Calculated properties

rev-vdW-DF2 gives the reaction Ir(cod)(Cp)* → Ir(cyclo[CH2CH2CHCHCH2CHCHCH])(Cp)* + H* on Ir(100) (cod: 1,5-cyclooctadiene) (remark: this method puts whole depositions too far uphill; an adsorbate's ring lies on the surface, and has nearly left its metal) a reaction energy for separately adsorbed reactants and products of -3.32 eV.
RPBE//rev-vdW-DF2 gives Cl atom transfer from adsorbed AlH(CH3)Cl to the Al-terminated NiAl(100) surface, leaving AlH(CH3)* (remark: this method puts whole depositions too far uphill) a reaction energy for separately adsorbed reactants and products of -0.35 eV.
r2SCAN+rVV10//rev-vdW-DF2 predicts that the reaction CH3N(C)CH2C(CH3)O* → CH3N(C)CH2C(CH2)O* + H* on Ni(111) (remark: not checked against measurements) has a reaction energy for separately adsorbed reactants and products of -0.47 eV.
RPBE//r2SCAN+rVV10 gives the ligand transfer F* + AlCl(CH3)2 → CH3* + AlFCl(CH3), which hands CH3 to a top Al atom (originally bonded to 6 F; already with 1 CH3 in place of as many F) on six-coordinate site of α-AlF3(01-12) (A = 1.92 nm² per surface cell) (remark: not checked against measurements; the product has a lower form) a reaction energy at infinite separation of both reactants and products of 1.86 eV and a desorption energy of the volatile product of 1.13 eV.
rev-vdW-DF2 on r2SCAN+rVV10 geometries gives the reaction Ge-S + HBr → Ge-Br + H-S of one molecule with one Ge-S bond in a-GeS2 (representative scissile bond of 2.27 Å, attacked Ge center 4-fold coordinated by S, departing S 2-fold by Ge with a bond angle of 82°) (remark: the same calculation in r2SCAN+rVV10 missed its lab check on reaction energies; a learned potential made the glass) a ΔE_rxn (vs. free molecule + empty glass, negative = favourable) of -0.25 eV.
rev-vdW-DF2 predicts that CoH(PF3)4* → CoH(PF3)3* + PF3* on Co/Si-terminated CoSi(100) with 15.4 Si/nm² preadsorbed (lateral cell area: 1.56 nm²) (remark: this method puts whole depositions too far uphill; the layer is metastable) has a reaction energy for separately adsorbed reactants and products of -0.60 eV.
r2SCAN+rVV10 predicts that the reaction O-H* + ZrCl4 → O-ZrCl3* + HCl (first ligand exchange) on hydroxylated bixbyite In2O3(111) at a bridging-OH density of 3.4 nm⁻² (lateral cell size 1.78 nm²) (remark: not checked against measurements) has an energy of reaction ΔEr (reactants and products both separated) of -0.81 eV and a reaction energy at the best site found, after byproduct desorption and relative to the separated reactants of -1.14 eV.
rev-vdW-DF2 on r2SCAN+rVV10 geometries predicts that the reaction Zr-O + HCl → Zr-Cl + H-O of one molecule with one Zr-O bond in a-Zr2Al2O7 (average of 3 typical bonds) (remark: the same calculation in r2SCAN+rVV10 missed its lab check on reaction energies; a learned potential made the glass; the search is unsure in glasses with a metal; many such bonds gave no path; at some sites the attacked bond doesn't fully break; at some sites it includes a lasting rearrangement of the glass) has a ΔE_rxn (vs. free molecule + empty glass, negative = favourable) of 2.22 eV.
optB88-vdW//rev-vdW-DF2 predicts that CH3OH(ads) → CH2OH(ads) + H(ads) on chd-precovered (1.2 nm⁻²) Ru(10-15) (1.69 nm² cell, chd: 1,3-cyclohexadiene) (remark: not checked against measurements) has a reaction energy for separately adsorbed reactants and products of -0.23 eV.
rev-vdW-DF2 gives the reaction Hf(CH3)(NH2)Cp2* + H* → Hf(NH2)Cp2* + CH4* on Hf/N-terminated HfN(100) (remark: this method puts whole depositions too far uphill) a reaction energy for separately adsorbed reactants and products of -0.10 eV.
RPBE//rev-vdW-DF2 predicts that the reaction OC(O)CHC(O)O* → OC(O)CC(O)O* + H* on Pt(111) (remark: not checked against measurements) has a reaction energy for separately adsorbed reactants and products of -0.03 eV.
HSE06-D3(BJ)//r2SCAN+rVV10 with a CCSD(T) cluster correction predicts that the reaction O-AlMe(OiPr)* + N2H4 → O-Al(OiPr)(NHNH2)* + CH4 (co-reactant's ligand exchange; following O-H* + AlMe2(OiPr) → O-AlMe(OiPr)* + CH4; the grafted Al is bonded to one O and one OH of the surface) on α-cristobalite SiO2(101) with a single-silanol density of 4.9 nm⁻² (lateral cell size 1.63 nm²) (remark: not checked against measurements) has an energy of reaction ΔEr (reactants and products both separated) of -0.71 eV, a ΔE (separated reactants → adsorbed products, before desorption) of -0.88 eV and an E_des of the gas-phase product of 0.17 eV.
rev-vdW-DF2 gives the elementary step cyclo[CH2CH2CH2CH2CH2CH2CH2CH2]* → cyclo[CH2CH2CH2CH2CH2CH2CH2CH]* + H* on the Al/Cu-terminated θ-CuAl2(101) surface (remark: not checked against measurements) a reaction energy for separately adsorbed reactants and products of 0.19 eV.
r2SCAN+rVV10//rev-vdW-DF2 gives the dissociation of adsorbed SiH3Cl into adsorbed SiH3 and Cl on I-covered, Si-terminated tetragonal MoSi2(112) (5.6 I nm⁻²) (lateral cell area: 1.24 nm²) (remark: not checked against measurements; the surface itself rearranges; the search may have missed a lower arrangement of the layer) a reaction energy for separately adsorbed reactants and products of 0.03 eV.
r2SCAN+rVV10 predicts that the etch step (*Ge)SiCl3 + H(g) → *Ge• + SiHCl3(g) (H• breaking the last Si-Ge back bond, from the Si side; once the site has reacted with 2 Cl2) on Si0.5Ge0.5(100)-(2×1), with one Cl on each dimer atom (at a site with one Si that starts bonded to Cl at 2.07, Cl at 2.07, Cl at 2.08, Cl at 2.69 and Ge at 2.55 Å, whose 2.55 Å bond breaks, 1.22 nm² cell) (remark: not checked against measurements; includes the strain of a crowded layer; may include the relief of strain in an etched pit; one random arrangement of the alloy; other bonds change too) has an energy of reaction for infinitely separated reactants and products of -3.61 eV.
rev-vdW-DF2//r2SCAN+rVV10 predicts that the reaction WF6 → WF5* + F* (dissociative adsorption) on bare Au(111) surface (lateral cell area of 1.16 nm²) (remark: not checked against measurements; a structure isn't fully relaxed) has a reaction energy from separated reactants to product of 1.96 eV.